Calculations on ZnI_ads → Zn_ads + I_ads on the (110) surface of molybdenum with harmonic transition-state theory on r2SCAN+rVV10//rev-vdW-DF2 (remark: the same calculation in rev-vdW-DF2 missed its lab check on barriers; a bond is so stretched that an adsorbate may be little more than its pieces; the path may rise further; the barrier may be far too high, as the path may not begin at the reactant's lowest pose; the path may not begin at the reactant's pose; only an estimate, as no saddle converged) yield a log10 of the forward rate coefficient in s⁻¹ at 200 °C of 2.7, a log10 of the forward rate coefficient in s⁻¹ at 300 °C of 4.3 and a log10 of the forward rate coefficient in s⁻¹ at 400 °C of 5.5.